Simulation summary

HfN (space group Fm-3m, no. 225), Cl interstitial defect, most stable site, Cl takes a site of N and pushes that atom out, Cl next to 4 N and 6 Hf, host N displaced off the lattice sites / DFT (r2SCAN) / closest Cl-N contact 2.31 Å / closest Cl-Hf contact 2.36 Å / off-center displacement of Cl from the vacancy at the nearest ideal N site 0.40 Å